Calculated properties

Task: estimate the r2SCAN+rVV10 result for the MoN/o-Hf₀.₅Zr₀.₅O₂/MoN stack in short circuit ((111)-oriented Pca2_1 film, N-terminated (0001) electrodes) (6 cation planes thick, ordered alloy, NiAs-type MoN strained to fit the film, abrupt single-domain model, polarization counted from cubic fluorite, at the interface that the polarization points away from) (remark: not checked against measurements; the electrode is strained by up to 5.4%; an electrode reconstructed).
Answer: areal density of contacts from the film's Hf to the electrode's N 2.2 per nm², shortest length of contacts from the film's Hf to the electrode's N 2.46 Å, mean length of contacts from the film's Hf to the electrode's N 2.46 Å, areal density of contacts from the film's Hf to the electrode's Mo 2.2 per nm², shortest length of contacts from the film's Hf to the electrode's Mo 3.62 Å and mean length of contacts from the film's Hf to the electrode's Mo 3.62 Å